Simulation summary

The reaction Si-O + H2O → Si-OH + H-O of one molecule with one Si-O bond in vitreous Zn2SiO4 (at one 1.66 Å bond picked as typical, with the attacked Si bonded to 4 O, and the leaving O to 2 Si and 1 Zn at angles of 120° and 121° to the bond, in the product) was studied in r2SCAN+rVV10 (remark: a learned potential made the glass; other bonds change too), where its Si–O distance for the scissile bond (attacked to departing atom) equals 2.99 Å, its Si(attacked)–O(molecule) distance equals 1.62 Å, its O(molecule)–H(transferred) distance equals 2.35 Å and its distance d(O–H) between the leaving and transferred atoms equals 1.11 Å.

An In atom (with a share of the trapped electrons; neighbours O at 2.15, 2.19, 2.20 and 2.20 Å; nearest metal Ga at 2.57 Å; 2.91 Å from the defect) at interstitial H (charge -1; as a hydroxyl; nearest metals Ga at 2.3 Å, In at 2.7 Å, Ga at 2.9 Å, In at 2.9 Å and Ga at 2.9 Å) in a-InGaZnO (In:Ga:Zn = 2:2:1) was studied in r2SCAN (remark: not checked against measurements; a learned potential made the glass; metals trap two of the electrons, and in HSE06 such forms are almost never as stable as charge +1; without the cell's charged background, about 0.2 eV higher per unit of positive charge; with the core hole its sign may differ), where its ΔEB(In 1s, initial state) with respect to the pristine-film In average equals 0.07 eV and its defect-induced initial-state shift in the In 1s binding energy of the same atom equals -0.20 eV.

Within transition-state theory on HSE06-D3(BJ)//r2SCAN+rVV10, the reaction [C5H7O2]* + MoO2Br2 → Br* + [C5H7O2]MoO2Br at a full inhibitor layer of acetylacetone (enol) (bound by Hacac + NH2* → C5H7O2* + NH3; 3.4 per nm²), less one molecule per cell, on amorphous Si3N4 surface with 4.3 NH2 nm⁻² and 4.3 NH nm⁻² (A = 1.16 nm², P = 10 Pa) (remark: not checked against measurements; its edge-sharing tetrahedra may be unusually reactive; one patch of a glass that a learned potential made; the slab has a lower form; with estimated vibrations) is found to have a log₁₀ of the net reaction rate per surface site (s⁻¹) at 250 °C, side reactions ignored of -17.1, a log₁₀ of the net reaction rate per surface site (s⁻¹) at 400 °C, side reactions ignored of -13.3 and a log₁₀ of the net reaction rate per surface site (s⁻¹) at 550 °C, side reactions ignored of -10.9.

polar Pca2₁ HfO2 containing Ba on 3.12% of cation sites together with compensating O-site vacancies on 1.56% of O sites (stress-free, one Hf31BaO63 SQS, homogeneous ferroelectric reversal, oxygen shifting across the cation planes via the Pbcm phase) was studied in r2SCAN+rVV10 (remark: not checked against measurements), where its ferroelectric switching energy barrier equals 158.1 meV per formula unit, its E_reversed − E_initial (dopants fixed in place) equals -0.1 meV per formula unit and its spontaneous polarization Ps (half the switched charge along c) equals 64.8 μC/cm².

Within HSE06, a defect pair of a silicon antisite on the carbon site and the carbon vacancy in 4H-SiC (4H polytype, charge -1, spin 1/2, on the quasi-cubic site of C and the quasi-cubic site of C, about C1 symmetry, nucleus: Si with 4 Si at 2.17 to 2.22 Å, part of the defect, 3.35 Å from the atom with the most spin) (remark: the isotropic part lacks core polarization) is found to have a smallest-magnitude principal value of the ²⁹Si hyperfine tensor of 3.44 MHz, an intermediate-magnitude principal value of the ²⁹Si hyperfine tensor of 3.56 MHz and a silicon-29 hyperfine interaction along the principal axis of strongest coupling of 5.01 MHz.

the gas-phase dissociative ionization e⁻ + TeH(NMe2) → TeH⁺ + NMe2 + 2 e⁻ was studied in r2SCAN-D4//ωB97X-D3(BJ) (remark: not checked against measurements), where its thermochemical reaction threshold ΔE(0 K) equals 10.50 eV.

Within r2SCAN, an O atom (bonded to 1 In, 1 Ga and 2 Zn; 2.49 Å from the defect) at interstitial H (charge -1; as a hydroxyl; nearest metals Zn at 2.3 Å, Zn at 2.4 Å, In at 2.5 Å, Ga at 2.6 Å and Ga at 2.8 Å) in a-InGaZnO (In:Ga:Zn = 1:1:2) (remark: not checked against measurements; a learned potential made the glass; it may ionize in a larger cell; metals trap two of the electrons, and in HSE06 such forms are almost never as stable as charge +1; without the cell's charged background, about 0.2 eV higher per unit of positive charge; with the core hole its sign may differ) is found to have a ΔEB(O 1s, initial state) with respect to the pristine-film O average of -0.26 eV and a defect-induced initial-state shift in the O 1s binding energy of the same atom of -0.41 eV.

The jump of one solute Co atom into a neighboring Ag vacancy in Ag in Fm-3m (2.9 Å jump with fractional vector 0, 0.5, 0.5) was studied in PBEsol + a wind-force scattering model (remark: the same calculation in r2SCAN missed its lab check; rough, as its electronic state may switch along the path; the functionals differ widely), where its K (= Z*w·ρ, j ∥ jump direction, negative along the electron flow) equals -361 uOhm cm.

layered hexagonal (held flat) Al0.67Sc0.33N with Ca on 12.5% of the cation sites and compensating vacancies on 4.17% of the N sites (stress-free, one quasi-random Al26Sc16Ca6N46 cell) was studied in r2SCAN+rVV10 (remark: not checked against measurements), where its a lattice parameter equals 3.506 Å and its unit-cell dimension along the c axis equals 4.403 Å.

a single W adatom on uncoated GaN(10-10) was studied in PBEsol (remark: the same calculation in r2SCAN+rVV10 missed its lab check on metal adatoms; the adatom is metastable, as it's lower once it enters or rearranges the surface; functionals disagree on its spin), where its E_ads (vs. isolated atom, negative = bound) equals -4.929 eV.

Within transition-state theory on r2SCAN+rVV10, a single Cu adatom at an Ni-substituted B-type step of Cu(111), with every second edge atom replaced by Ni (remark: this method missed its lab check on barriers; the added element's arrangement is assumed) is found to have a step-edge diffusion hop rate per path along the lower side of the step at 25 °C of 150000 s⁻¹, a step-edge diffusion hop rate per path along the lower side of the step at 100 °C of 4.2e+06 s⁻¹, a step-edge diffusion hop rate per path along the lower side of the step at 250 °C of 1.9e+08 s⁻¹ and a step-edge diffusion hop rate per path along the lower side of the step at 400 °C of 1.5e+09 s⁻¹.

Within r2SCAN+rVV10, one Xe atom in BPSG dielectric containing three boron and two phosphorus atoms per 14 silicon atoms (represented by Si28B6P4O75) (at rest in the lowest-energy site of one cell, centered 2.95 Å from the nearest atom of the pristine glass, shortest contact Xe–O 3.18 Å) (remark: the glass is a bond-switching model) is found to have a Bader atomic charge Q(Xe) of 0.04 e, a largest shift in position of a host atom of 0.26 Å and a strain energy E_strain of the host glass of 0.07 eV.

the aqueous conversion of [BiF5]²⁻ (square pyramidal, singlet) to [BiF5(H2O)2]²⁻ (pentagonal bipyramidal, singlet) (balanced with H2O(l)) was studied in ωB97M-V/SMD//B3LYP-D4 with 12 explicit outer waters and a learned potential's vibrations (remark: not checked against measurements; unsure by about 10 kJ/mol), where its standard free energy change ΔG° at 25 °C equals 22.0 kJ mol⁻¹.

Cl_i in a-In-Ga-O (In:Ga = 3:1) (Fermi energy at EC, chemical potential set by ½Cl2) was studied in DD-PBE0 (remark: a learned potential made the glass; not checked against measurements), where its site-to-site variation (standard deviation) of ΔHf for the defect with charge -1 equals 0.28 eV.

Within B2GP-PLYP-D3(BJ)//ωB97X-D3(BJ), the gas-phase ion-pair formation e⁻ + InH3(SMe2) → InH2(SMe2)⁺ + H⁻ + e⁻ (remark: not checked against measurements) is found to have a thermochemical reaction threshold ΔE(0 K) of 8.04 eV.

An O atom (bonded to 2 Ga and 1 Zn; 2.46 Å from the defect) at interstitial H (charge -1; as H on metal; nearest metals Ga at 1.7 Å, Ga at 2.0 Å, Ga at 2.5 Å, Zn at 2.9 Å and Ga at 3.1 Å) in Ga-Zn-O in the amorphous phase (Ga:Zn at. ratio 5:1) was studied in r2SCAN (remark: such values missed their lab check; a learned potential made the glass; usually not the lowest form at this charge), where its electric quadrupole coupling constant C_Q of the O-17 nucleus equals 5.86 MHz and its η (EFG) equals 0.32.

Within r2SCAN, BAs in F-43m (sheared along [11-2] on (111), cell otherwise free to relax) is found to have a change in volume when sheared to 42% strain of -1.8 %, a change in volume when sheared to 45.5% strain of -1.9 % and a change in volume when sheared to 49% strain of -2.1 %.

C on Al's site next to Zn on Al's site in alpha-Al2O3 in R-3c (charge 0, C1 symmetry, local vibrational mode: the 2nd highest of 3) was studied in PBEsol at r2SCAN's lattice (remark: its lab check passed, but had no case like this), where its ν_harm equals 1347 cm^-1.

Within PBEsol at r2SCAN's lattice, B on Si's site in Si2N2O in Cmc21 (charge -1, C1 symmetry, local vibrational mode: the 2nd highest of 3, mostly of atoms other than the defect's B, in a phonon gap) (remark: its lab check passed, but had no case like this) is found to have a ν_harm of 850 cm^-1.

Within r2SCAN+rVV10//rev-vdW-DF2, the reaction Ti(NH2)CpCl3* → Ti(NH2)CpCl2* + Cl* on N/Ti-terminated TiN(100) (remark: this method puts whole depositions too far uphill) is found to have a surface reaction energy ΔE, each adsorbate in its own cell of 0.04 eV.

The initial uptake of bis(ethylcyclopentadienyl)ruthenium after the inhibitor butanal (100 Pa; a full layer wherever it stays) on adsorbate-free TiN(100) versus a-Si3N4 with coverages of 4.3 NH2 nm⁻² and 4.3 NH nm⁻² (precursor pressure at the surface 10 Pa) was studied in transition-state theory on r2SCAN+rVV10 (no better than guessing on published processes) (remark: this method missed its lab check on sticking probabilities; first steps on ideal surfaces, not a film's selectivity; one patch of a glass that a learned potential made; the slab has a lower form; this approach missed its lab check on selectivity; uptake on Si3N4 is rough; uptake on TiN(100) is rough), where its log10 of the uptake rate on TiN(100) over that on Si3N4 at 150 °C equals -8.3, its log10 of the uptake rate on TiN(100) over that on Si3N4 at 250 °C equals -6.6 and its log10 of the uptake rate on TiN(100) over that on Si3N4 at 350 °C equals -5.5.

A freestanding 2.97 nm (111) film of cobalt silicide (CoSi2) in Fm-3m (29 atomic planes thick, silicon outermost on each side, initially 1.53 Å from the silicon plane beneath, conduction along [10-1] at 300 K) was studied in r2SCAN (remark: not checked against measurements), where its conductance per unit width in the ballistic limit (Fermi energy shifted by -0.2 eV) equals 31.0 G₀/nm, its conductance per unit width in the ballistic limit (Fermi energy shifted by -0.1 eV) equals 29.2 G₀/nm, its conductance per unit width in the ballistic limit (Fermi energy shifted by +0.1 eV) equals 26.9 G₀/nm and its conductance per unit width in the ballistic limit (Fermi energy shifted by +0.2 eV) equals 25.1 G₀/nm.

Within RPBE//rev-vdW-DF2, Mo(NH3)(CO)5 bound to the (001) face of β-Mo2N terminated by both molybdenum and nitrogen (remark: the same calculation in rev-vdW-DF2 missed its lab check) is found to have an E_f [Mo(s)/CH4(g)/H2O(g)/NH3(g)/H2(g) references] of 8.35 eV.

Within r2SCAN+rVV10, Ruddlesden-Popper Sr3Ti2O7 with 2 Al for Ti and 1 O vacancy in 2 formula units (lowest arrangement found, stress-free, space group Cmmm) (remark: not checked against measurements) is found to have a fractional contribution of oxygen to the valence band edge of 0.98, a fraction of Ti character at the bottom of the conduction band of 0.88 and a fraction of O character at the bottom of the conduction band of 0.08.

Within r2SCAN, an In atom (bonded to 6 O; to 5 O without the defect; 3.85 Å from the defect) at interstitial H (charge -1; as H on metal; nearest metals Zn at 1.7 Å, In at 1.9 Å, In at 3.0 Å, In at 3.3 Å and Ga at 3.4 Å) in a-InGaZnO (In:Ga:Zn = 3:1:1) (remark: such values missed their lab check, which had only other elements; a learned potential made the glass; usually not the lowest form at this charge) is found to have a nuclear quadrupole interaction constant C_Q(¹¹⁵In) of 231 MHz and a η (EFG) of 0.65.

the Ca-Pd-Ag compound Ca2Pd2Ag in Immm (r²SCAN geometry, a < b < c setting) was studied in r2SCAN + SOC, where its G/A (ballistic) across (111) equals 0.456 ×10¹⁵ S/m².

Within HSE06, an added C atom (bonded to 3 H at 1.08 to 1.09 Å and 1 Si at 1.86 Å; 0.3 Å into the amorphous SiO2 from the Si/SiO2 interface at the channel's upper face) at a Si dangling bond (backed by two Si and one O) with added CH3 (charge 0; 0.2 Å into the amorphous SiO2 from the Si/SiO2 interface at the channel's upper face) in a stack of HfO2 on SiO2/Si(001) (remark: one small model of the interface) is found to have a q_IAO(C) in the ground state of -0.77 e.

Within rev-vdW-DF2, adsorbed OH on Al-terminated RuAl(100) carrying 20.5 pre-adsorbed O per nm² (simulation cell of 1.07 nm² in the surface plane) (remark: this method missed its lab check on clean surfaces; the surface itself rearranges; the layer rearranges into a higher form than its reference, and a lower one may exist; an adsorbed state may be short-lived; the layer has a lower arrangement that the search missed; may include a further rebuilding of the surface) is found to have a reaction energy of formation from gaseous H2O and gaseous H2 of -2.55 eV and an adsorption energy penalty vs. the clean surface (positive = weaker binding) of -1.19 eV.

Within DD-PBE0 on HSE06 geometries, a fluorine interstitial defect in indium gallium zinc oxide (InGaZnO4) in P2/m (Ga and Zn ordered in rows, charge 0, spin 1/2, about Cs symmetry, nucleus: Ga with 5 O at 1.94 to 2.11 Å and 1 F at 2.03 Å, 4.26 Å from the atom with the most spin) (remark: the isotropic part lacks core polarization) is found to have a gallium-69 contact hyperfine constant of -7.69 MHz and a Ga-69 dipolar hyperfine constant A_dip (A∥ = A_iso + 2A_dip) of 0.45 MHz.

polar orthorhombic (Pca2_1) ZrO2, Y on 6.25% of cation sites, Ge on 3.12% of cation sites, compensating O vacancies on 1.56% of O sites (stress-free, one Zr29Y2GeO63 SQS, homogeneous ferroelectric reversal, oxygen shifting across the cation planes via the Pbcm phase) was studied in HSE06 on r2SCAN+rVV10 geometries (remark: not checked against measurements), where its ferroelectric switching energy barrier equals 157.1 meV per formula unit.

Within r2SCAN-D4//ωB97X-D3(BJ), the gas-phase activation of Si2H6 by Ru(tmm)(CO)2 leading to the oxidative addition product Ru(SiH3)2(tmm)(CO)2 (tmm: trimethylenemethane) (remark: the same calculation in ωB97M-V missed its lab check on activation energies) is found to have a H(TS) − H(separated reactants) at 298 K on the singlet (S = 0) surface of -26.2 kJ mol⁻¹.

Within LAK on r2SCAN geometries, an O atom (bonded to 3 In; 2.91 Å from the defect) at an O vacancy (charge 0; the missing O was bonded to 3 In; nearest metals In at 1.7 Å, In at 1.8 Å, In at 2.8 Å, In at 3.3 Å and In at 3.7 Å) in In-Zn-O in the amorphous phase (In:Zn at. ratio 2:1) (remark: such values missed their lab check; a learned potential made the glass) is found to have an electric quadrupole coupling constant C_Q of the O-17 nucleus of 2.40 MHz.